{"formula": "Ge2Ni3Pd3Si", "sg": "No. 157", "case": "neutral Ge antisite on the Ni site, 27 atoms/cell", "xc": "DFT-r2SCAN", "DOS near EF (about ±0.4 eV) [states/eV per atom]": 0.289}
{"formula": "titanium tantalum tungsten carbide (Ti3TaWC5)", "sg": "No. 160", "xc": "DFT-PBEsol", "DOS near EF (about ±0.4 eV) [states/eV per atom]": 0.300}
{"formula": "hafnium zirconium rhodium antimonide (Hf3Zr3RhSb2)", "sg": "No. 157", "xc": "DFT-r2SCAN", "DOS near EF (about ±0.4 eV) [states/eV per atom]": 0.683}
{"formula": "PtNiSb4", "sg": "P2/m", "case": "neutral Pt-on-Sb antisite (next to 2 Ni, 1 Pt and 1 Sb), 24-atom cell", "xc": "BLYP", "DOS near EF (about ±0.4 eV) [states/eV per atom]": 0.399}
{"formula": "MgFeIr2", "sg": "P4/mmm", "case": "neutral Ir vacancy, 32-atom cell", "xc": "DFT-PBEsol", "DOS near EF (about ±0.4 eV) [states/eV per atom]": 0.855, "net μ_spin per cell [Bohr magnetons]": 0.001, "max. atomic spin moment ms [Bohr magnetons]": 2.256}
{"formula": "Ba9In4 intermetallic", "sg": "No. 2", "case": "neutral vacant Ba site (3-fold site), 26 atoms/cell", "xc": "r2SCAN+SOC", "DOS near EF (about ±0.4 eV) [states/eV per atom]": 1.107}
{"formula": "magnesium lanthanum silicide (Mg2LaSi2)", "sg": "No. 123", "case": "Zn dopant on a Si site, substituted fraction x = 1/16", "xc": "DFT-HSE06", "DOS near EF (about ±0.4 eV) [states/eV per atom]": 0.274}
{"formula": "Ti2NbCo6Al3", "sg": "Pmm2", "case": "Ta substituting for Ti (next to 4 Al and 8 Co), 1 in 8", "xc": "GAM", "DOS near EF (about ±0.4 eV) [states/eV per atom]": 0.845}
{"formula": "CHf4N4Nb", "sg": "No. 8", "xc": "optB88-vdW", "DOS near EF (about ±0.4 eV) [states/eV per atom]": 0.324}
{"formula": "Nb2GaC MAX phase", "sg": "P63/mmc", "case": "Au substituting for Nb, 6.25% Au", "xc": "DFT-HSE06", "DOS near EF (about ±0.4 eV) [states/eV per atom]": 0.318}
{"formula": "TiRhCu4", "sg": "F-43m", "case": "neutral Ti vacancy, 24-atom cell", "xc": "DFT-HSE06", "DOS near EF (about ±0.4 eV) [states/eV per atom]": 0.498}
{"formula": "silver gallium selenide (AgGa2Se4)", "sg": "No. 111", "case": "Cd dopant on an Ag site, substituted fraction x = 1/4", "xc": "r2SCAN+SOC", "DOS near EF (about ±0.4 eV) [states/eV per atom]": 0.388}
{"formula": "yttrium scandium phosphide (Y4ScP5)", "sg": "No. 87", "case": "neutral P self-interstitial, 30 atoms/cell", "xc": "DFT-r2SCAN", "DOS near EF (about ±0.4 eV) [states/eV per atom]": 0.156}
{"formula": "Ag2CuSn", "sg": "Pmmn", "xc": "DFT-PBEsol", "DOS near EF (about ±0.4 eV) [states/eV per atom]": 0.272}
{"formula": "lanthanum bismuth oxide (La2BiO2)", "sg": "No. 139", "case": "Na dopant on a La site, substituted fraction x = 1/10", "xc": "DFT (LDA)", "DOS near EF (about ±0.4 eV) [states/eV per atom]": 0.154}
{"formula": "HfPt4Se10", "sg": "P-3m1", "xc": "rVV10", "DOS near EF (about ±0.4 eV) [states/eV per atom]": 0.257}
{"formula": "Hf3ZrTa2W2Si4", "sg": "Pm", "xc": "DFT-PBEsol", "DOS near EF (about ±0.4 eV) [states/eV per atom]": 0.281, "Hf2TaWSi2–Zr2TaWSi2 mixing energy (Pmn21 endmembers as reference) [meV/atom]": 0.074}
{"formula": "Sr2CaAg3", "sg": "P-3m1", "xc": "DFT (LDA)", "DOS near EF (about ±0.4 eV) [states/eV per atom]": 0.703}
{"formula": "MgRh2Pt intermetallic", "sg": "No. 123", "case": "neutral vacant Rh site, 32 atoms/cell", "xc": "DFT-r2SCAN", "DOS near EF (about ±0.4 eV) [states/eV per atom]": 0.809}
{"formula": "tantalum ruthenium cobalt silicide (Ta2RuCoSi2)", "sg": "No. 166", "case": "neutral Ru self-interstitial, 24 atoms/cell", "xc": "DFT-HSE06", "DOS near EF (about ±0.4 eV) [states/eV per atom]": 0.261}
{"formula": "ruthenium oxide (RuO2)", "sg": "No. 205", "case": "Ni dopant on a Ru site, substituted fraction x = 1/16", "xc": "DFT-HSE06", "DOS near EF (about ±0.4 eV) [states/eV per atom]": 0.241}
{"formula": "barium iridium nickel silicide (BaIrNiSi2)", "sg": "No. 119", "xc": "DFT-PBEsol", "DOS near EF (about ±0.4 eV) [states/eV per atom]": 0.571}
{"formula": "Ru4Rh5 intermetallic", "sg": "No. 139", "case": "Ni dopant on a Rh site (next to 8 Rh and 4 Ru), substituted fraction x = 1/15", "xc": "DFT-r2SCAN", "DOS near EF (about ±0.4 eV) [states/eV per atom]": 0.981}
{"formula": "YbBi2O4Cl", "sg": "P4/mmm", "xc": "TPSS", "DOS near EF (about ±0.4 eV) [states/eV per atom]": 0.455}
{"formula": "Hf5Mo5Ge6", "sg": "P321", "case": "neutral Hf vacancy (15-fold site), 32-atom cell", "xc": "OFR2", "DOS near EF (about ±0.4 eV) [states/eV per atom]": 0.608}
{"formula": "nickel aluminum sulfide (Ni5AlS2)", "sg": "No. 139", "xc": "rev-vdW-DF2", "DOS near EF (about ±0.4 eV) [states/eV per atom]": 0.582}
{"formula": "hP12-WB2", "sg": "P63/mmc", "case": "Ni substituting for W, 1 in 16", "xc": "DFT-PBEsol", "DOS near EF (about ±0.4 eV) [states/eV per atom]": 0.272}
{"formula": "TiWMo2Co12", "sg": "P-6m2", "xc": "DFT-r2SCAN", "DOS near EF (about ±0.4 eV) [states/eV per atom]": 0.851}
{"formula": "gold indium antimonide (AuInSb)", "sg": "No. 156", "xc": "DFT-r2SCAN", "DOS near EF (about ±0.4 eV) [states/eV per atom]": 0.492}
{"formula": "Ge2NSc4", "sg": "No. 139", "xc": "r2SCAN+D3(BJ)", "DOS near EF (about ±0.4 eV) [states/eV per atom]": 0.645}
{"formula": "AgSnBi intermetallic", "sg": "No. 216", "case": "Mg dopant on an Ag site, substituted fraction x = 1/8", "xc": "TM", "DOS near EF (about ±0.4 eV) [states/eV per atom]": 0.380}
{"formula": "Ta5W3", "sg": "Im-3m", "xc": "DFT-HSE06", "DOS near EF (about ±0.4 eV) [states/eV per atom]": 0.795, "maximum zone-centre vibrational frequency of the computational cell [cm^-1]": 195.8}